Calculated properties

According to HSE06 on r²SCAN+rVV10 geometries, HfO2 in the orthorhombic Pbcn structure with 3.12% Si and 3.12% Sn substitution on the cation sublattice (zero stress, one Hf30SiSnO64 special quasirandom structure (SQS)) (remark: not checked against measurements) has a ΔE vs. Pca2_1 of -28.2 meV per formula unit.